Simulation summary

Compound  Space group  Case  measured  Functional  Remark  Net moment [μB per atom]
Au6MnTi  C2/m  -  -  BEEF-vdW  -  0.57
A-type gadolinium oxide  -  +1.5% (10-10) biaxial strain  -  SOGGA11  -  2.80
CrCa2O3Br  P4/nmm  -  -  LDA  not the ground state  0.43
AlMn3Te6  Pm  pressure: 1.5 GPa  -  v2-sregTM  -  0.97
AmP (americium phosphide)  R-3m  -  -  r2SCAN  not the ground state  0.00
MnHgH6  C2/m  -  -  vdW-DF-cx+SOC  -  0.37
Pb2FeMn  P4/mmm  -  -  PBEsol+SOC  -  1.57
CoNi  R-3m  at 9 GPa  Co0.5Ni0.5 (alloy, fcc, Fm-3m) at ambient pressure: saturation moment per atom = 1.173 μB (298 K)  vdW-DF2  -  1.12
ReWNb2S8  Pmm2  lattice fixed to that of Nb2WReSe8  -  r2SCAN  -  0.12
CrCsAs2S7  C2  lattice fixed to that of CsCrP2S7  -  LDA+U  -  0.27
Pt5Ni4Co  P4/mmm  -  -  PBEsol  -  0.59
cubic PbVO3  Pm-3m  -  -  mBEEF  -  0.20
BiMnLi  P4/nmm  lattice fixed to that of LiMnSb  -  HSE06  -  1.63
AlNiPt2Co2  C2/m  [001] axis strained uniaxially by -3%  -  r2SCAN  doubtful: the cells may be in different spin or electronic states, so their differences needn't come from the stated change  0.72
L12 Fe3Ge  -  +3% (001) biaxial strain  unstrained Fe3Ge (cubic L1_2 (ε1), Pm-3m): saturation moment per atom = 1.65 μB (0 K)  r2SCAN  -  1.96
C14H20MnN2O10  P-1  -  -  r2SCAN+D3(BJ)  -  0.11
MnBeO2  I-42d  lattice fixed to that of BeMgO2  -  DD-r2SCANH  -  1.25
Pu2SOBr2  P-4m2  -  -  r2SCAN  -  1.67
Mn2Ni3  R-3m  -3.6% biaxial strain in the (10-10) plane, other dimensions held  -  SOGGA11  doubtful  0.17
alpha-oxygen  C2/m  -4.5% (100) biaxial strain  -  MN15-L  -  1.00
Fe2Ba3GeO9  P-3m1  lattice fixed to that of Ba3Fe2SnO9  -  HSE06  -  0.54
Fe2Li2Sr3O5Se2  I4/mmm  -  -  r2SCAN+SOC  -  0.67
Fe8V  I4/mmm  +1.5% (001) biaxial strain, out-of-plane dimension fixed  -  PBEsol  doubtful  1.79
CeSF (cerium fluorosulfide)  P4/nmm  -  -  PBEsol  -  0.30
Pt3ReDy2Si4  P-4m2  -  -  HSE06  -  1.01
Pt3Fe  I4/mmm  -0.75% (001) biaxial strain  unstrained Pt3Fe (disordered fcc, Fm-3m): saturation moment per atom = 1 μB (disordered by cold working, low temperature)  HSE12s  -  1.25
Mn4CoPtNi4  P4/m  +3% biaxial strain in the (001) plane  -  r2SCAN  not the ground state  1.98
Ba2UCuO6  I4/mmm  -  -  r2SCAN  -  0.10
Fe2ZrGe2  I4/mmm  -  -  PBEsol  doubtful  0.40
CrInCs2Br6  Fm-3m  -  -  r2SCAN+rVV10  not the ground state  0.30
InPd6Cr  P4/mmm  -  -  PBEsol  -  0.00
Cr2NbTiN4  Pmm2  pressure: 4.5 GPa  -  HSE06  doubtful  0.44